Calculated properties

compound & space group & method & calculated lowest direct band-gap energy E_dir [eV] & experiment \\
\hline
ZB indium(III) phosphide & - & HSE06+D3(BJ) & 1.222 & band gap = 1.41 eV (direct) \\
In2CaSe4 & Aem2 & r²SCAN & 1.957 & - \\